Computed values

r2SCAN+rVV10 gives the etch step (*O)3SiF + HF(g) + HF(g) → (*O)2SiF2 + *OH + HF(g) (HF breaking the Si-O back bond, with a second HF as the proton's relay) on amorphous SiO₂ with an areal fluorine density of 4.1 atoms/nm² (site: Si, initial bonds: F 1.56 Å, O 1.61 Å, O 1.62 Å, O 1.64 Å, bond broken: 1.64 Å, cell area: 1.45 nm²) (remark: one patch of a glass that a learned potential made; one site of one small amorphous model; the surface is metastable, as it has a lower form) a product Si-F bond length (new bond) of 1.57 angstrom and a product O-H bond length (new bond) of 0.96 angstrom.